Computed values

[HSE06 on r2SCAN geometries] amorphous InGaZnO4 (cooled at 270 K/ps), O atom (bonded to 2 In and 2 Zn; 3.74 Å from the defect) at interstitial H (charge -1; as a hydroxyl; nearest metals Ga at 2.5 Å, Zn at 2.6 Å, Zn at 2.7 Å, In at 2.7 Å and Zn at 2.8 Å) (remark: such values missed their lab check; a learned potential made the glass; it may ionize in a larger cell; metals trap two of the electrons, and in HSE06 such forms are almost never as stable as charge +1; includes a lasting rearrangement of the glass): nuclear quadrupole coupling constant C_Q of ¹⁷O = 2.88 MHz